Calculated properties

| crystal | space group | functional | remark | energy relative to the composition-weighted average of HfSiO4 and HfSnO4 in their I41/amd forms [meV atom⁻¹] |
|---|---|---|---|---|
| Hf2SnSiO8 | I-4m2 | AM05 | doubtful: it includes the strain energy of another functional's geometry | 33.19 |